DFT results

β-Si3N4(0001) with 6.0 Si-H and 6.0 NH per nm², recoil ejection of H from the surface, outermost H atom with 1 H-Si bond to the surface, 4.375 eV recoil along the outward surface normal, 1.50 nm² cell, 0 K, single trajectory
functional: r2SCAN molecular dynamics
maximum restoring force on the H atom: 2.90 eV/Å
H rise at F_max: 0.62 Å
ejection angle from the surface normal as the H clears the surface: 31 degrees
E_kin,∥(H) on clearing the surface: 0.09 eV
slab KE as H clears the surface: 0.03 eV
maximum slab-atom displacement d_max as the H clears the surface: 0.08 Å

(100) face of Si0.5Ge0.5, 2×1 reconstructed and covered with one hydrogen per dimer atom, after gaining 0.8 HF units per square nanometer, recoil ejection of H from the surface, outermost H atom with 1 H-Ge bond to the surface, 3.333 eV recoil along the outward surface normal, 1.22 nm² cell, 0 K, single trajectory
functional: r2SCAN molecular dynamics
maximum restoring force on the H atom: 2.69 eV/Å
H rise at F_max: 0.53 Å
ejection angle from the surface normal as the H clears the surface: 27 degrees
E_kin,∥(H) on clearing the surface: 0.05 eV
slab KE as H clears the surface: 0.02 eV
maximum slab-atom displacement d_max as the H clears the surface: 0.03 Å

HF/Si(100) at a coverage of 5.1 HF per nm² (starting from the clean p(2×2) buckled-dimer surface), recoil ejection of H from the surface, outermost H atom with 1 H-Si bond to the surface, 3.707 eV recoil along the outward surface normal, 1.18 nm² cell, 0 K, single trajectory
functional: r2SCAN molecular dynamics
maximum restoring force on the H atom: 3.01 eV/Å
H rise at F_max: 0.53 Å
ejection angle from the surface normal as the H clears the surface: 27 degrees
E_kin,∥(H) on clearing the surface: 0.04 eV
slab KE as H clears the surface: 0.03 eV
maximum slab-atom displacement d_max as the H clears the surface: 0.08 Å